compound; symmetry; case; functional; remark; result; expt.
TiO2; P42/mnm; on the lattice of SnO2; PET-OMAD-S+D3(BJ) (machine-learned potential); -; "elastic constant C44 87.63 GPa; Poisson's ratio (Hill average) 0.185; longitudinal speed of sound in a polycrystal 7.445 km/s; transverse speed of sound in a polycrystal 4.628 km/s; elastic Debye temperature 663.1 K"; "unstrained TiO2 (phase not stated): Poisson's ratio 0.28 (polycrystal, 298 K), longitudinal speed of sound 9.26 km/s (298 K); unstrained TiO2 (rutile, P42/mnm): transverse speed of sound 5.14 km/s (polycrystal, Hill average from single-crystal data), Debye temperature 760 K"
cubic Cu2S; Pn-3m; -; r2SCAN; -; "elastic constant C44 1.75 GPa; Poisson's ratio (Hill average) 0.488; longitudinal speed of sound in a polycrystal 4.087 km/s; transverse speed of sound in a polycrystal 0.631 km/s; elastic Debye temperature 79.51 K"; Cu2S (α, orthorhombic): Debye temperature 300 K
langasite-type Sr3Ga3Si2TaO14; -; -; SevenNet-l3i5+D3(BJ) (machine-learned potential); -; "elastic constant C44 49.43 GPa; Poisson's ratio (Hill average) 0.303; longitudinal speed of sound in a polycrystal 5.641 km/s; transverse speed of sound in a polycrystal 3.000 km/s; elastic Debye temperature 420.9 K"; -
tetragonal SrAl2ZrO6; P4/mmm; -; MACE-MPA-0 (machine-learned potential); -; elastic constant C44 134.1 GPa; -
tetragonal InGa4As2Sb3; I-4m2; -; PET-OMAD-S+D3(BJ) (machine-learned potential); -; "elastic constant C44 31.69 GPa; Poisson's ratio (Hill average) 0.305; Vickers hardness (empirical estimate) 3.820 GPa; longitudinal speed of sound in a polycrystal 3.962 km/s; transverse speed of sound in a polycrystal 2.099 km/s; elastic Debye temperature 234.9 K"; -
tetragonal Li2CrSe2; P-4m2; -; MACE-MPA-0 (machine-learned potential); -; "elastic constant C44 12.43 GPa; Poisson's ratio (Hill average) 0.281; longitudinal speed of sound in a polycrystal 3.704 km/s; transverse speed of sound in a polycrystal 2.043 km/s; elastic Debye temperature 242.0 K"; -
hexagonal SiGe; P-6m2; -; PET-MAD-S 1.6 (machine-learned potential); -; "elastic constant C44 40.85 GPa; Poisson's ratio (Hill average) 0.235; Vickers hardness (empirical estimate) 7.435 GPa; longitudinal speed of sound in a polycrystal 6.040 km/s; transverse speed of sound in a polycrystal 3.553 km/s; elastic Debye temperature 422.0 K"; -
tetragonal YSc2GaN4; I4/mmm; -; PET-OMat-S (machine-learned potential); -; elastic constant C44 112.7 GPa; -
InAlO2; P63/mmc; -; MACE-MPA-0 (machine-learned potential); -; elastic constant C44 40.90 GPa; -
tetragonal Ba3Sc2O6; I4/mmm; -; MACE-MPA-0 (machine-learned potential); -; "elastic constant C44 39.87 GPa; Poisson's ratio (Hill average) 0.303; longitudinal speed of sound in a polycrystal 5.387 km/s; transverse speed of sound in a polycrystal 2.866 km/s; elastic Debye temperature 368.5 K"; -
rhombohedral In2PAs; R-3m; -; GFN1-xTB (tight binding); -; "elastic constant C44 94.24 GPa; Poisson's ratio (Hill average) 0.318; longitudinal speed of sound in a polycrystal 4.569 km/s; transverse speed of sound in a polycrystal 2.358 km/s; elastic Debye temperature 291.4 K"; -
tetragonal Ba2ZrPbO6; P4/mmm; -; SevenNet-l3i5+D3(BJ) (machine-learned potential); -; elastic constant C44 66.99 GPa; -
rhombohedral LiGaSe2; R3m; -; SevenNet-0 (machine-learned potential); -; elastic constant C44 10.50 GPa; -
rhombohedral In3Ga3WO12; R3; -; PET-MAD-S 1.6+D3(BJ) (machine-learned potential); -; "elastic constant C44 67.63 GPa; Poisson's ratio (Hill average) 0.361; longitudinal speed of sound in a polycrystal 5.695 km/s; transverse speed of sound in a polycrystal 2.656 km/s; elastic Debye temperature 397.7 K"; -
trigonal AuCu2Bi3; P-3m1; -; PET-OMat-S (machine-learned potential); -; "elastic constant C44 22.74 GPa; Poisson's ratio (Hill average) 0.382; longitudinal speed of sound in a polycrystal 2.828 km/s; transverse speed of sound in a polycrystal 1.235 km/s; elastic Debye temperature 145.2 K"; -
trigonal GaB2AsSb2; P3m1; -; MACE-MPA-0 (machine-learned potential); doubtful: it relaxed to a cell whose proportions differ from the given one's by over 8%; elastic constant C44 25.47 GPa; -
cubic B4PN3; P-43m; -; PBE; -; "elastic constant C44 296.2 GPa; Poisson's ratio (Hill average) 0.142; Vickers hardness (empirical estimate) 39.44 GPa; longitudinal speed of sound in a polycrystal 13.85 km/s; transverse speed of sound in a polycrystal 8.949 km/s; elastic Debye temperature 1501 K"; -
Al; Fm-3m; -; vdW-DF-C09; -; elastic constant C44 37.72 GPa; C44 28.4 GPa (fcc, single crystal, 298 K)
wurtzite CuCl; P63mc; -; SevenNet-l3i5 (machine-learned potential); -; "elastic constant C44 8.60 GPa; Poisson's ratio (Hill average) 0.409; longitudinal speed of sound in a polycrystal 3.908 km/s; transverse speed of sound in a polycrystal 1.532 km/s; elastic Debye temperature 191.5 K"; "CuCl (sphalerite, F-43m): Debye temperature 240 K (300 K); CuCl (zincblende, F-43m): Poisson's ratio 0.396 (Hill average from single-crystal stiffnesses, ultrasonic pulse), longitudinal speed of sound 3.512 km/s (Hill average from single-crystal stiffnesses, ultrasonic pulse), transverse speed of sound 1.456 km/s (Hill average from single-crystal stiffnesses, ultrasonic pulse)"
hexagonal IrCu; P-6m2; -; SevenNet-0 (machine-learned potential); -; "elastic constant C44 56.28 GPa; Poisson's ratio (Hill average) 0.380; longitudinal speed of sound in a polycrystal 4.752 km/s; transverse speed of sound in a polycrystal 2.090 km/s; elastic Debye temperature 294.5 K"; -
FeCo2Ni; P4mm; -; EAM (force field); -; "elastic constant C44 106.3 GPa; Poisson's ratio (Hill average) 0.339; longitudinal speed of sound in a polycrystal 5.256 km/s; transverse speed of sound in a polycrystal 2.597 km/s; elastic Debye temperature 388.1 K"; -
BiSbSe2Te; R3m; -; PET-OMAD-S+D3(BJ) (machine-learned potential); -; "elastic constant C44 40.56 GPa; Poisson's ratio (Hill average) 0.289"; -
hexagonal InTe; P63/mmc; fixed InSe cell; PBE+D3(BJ); doubtful; "elastic constant C44 14.58 GPa; Poisson's ratio (Hill average) 0.368"; -
tetragonal BaCaNb2O6; P4/mmm; -; MACE-MPA-0 (machine-learned potential); -; "elastic constant C44 38.68 GPa; Poisson's ratio (Hill average) 0.334; longitudinal speed of sound in a polycrystal 6.763 km/s; transverse speed of sound in a polycrystal 3.376 km/s; elastic Debye temperature 471.2 K"; -